Simulation summary

| formula | case | method | remark | log10 of the uptake rate on Ru(0001) over that on SiO2 (150 °C) |
|---|---|---|---|---|
| clean Ru(0001) vs. amorphous SiO2 with 4.1 OH/nm² | initial uptake of tricarbonyl(trimethylenemethane)ruthenium after the inhibitor 3-hexyne (100 Pa; a full layer wherever it stays), at 10 Pa precursor | transition-state theory on r²SCAN+rVV10 (no better than guessing on published processes) | this method missed its lab check on sticking probabilities; first steps on ideal surfaces, not a film's selectivity; one patch of a glass that a learned potential made; the reference surface relaxed to a lower form; the slab has a lower form; this approach missed its lab check on selectivity; uptake on Ru(0001) is rough | -14.4 |